formula & case & method & remark & spin-up minus spin-down electron count in the atom's Voronoi cell [electrons] \\
\hline
Si & copper substitutional, charge 0, spin 1/2, about Cs symmetry, nucleus: Si with 4 Si at 2.35 to 2.36 Å, 3.86 Å from the atom with the most spin, mean of 2 alike & PBEsol on HSE06 geometries & not the lowest state that a search found; not HSE06's ground state; a mean over unlike nuclei or directions; may be spin-contaminated; sensitive to the k-mesh & 0.026 \\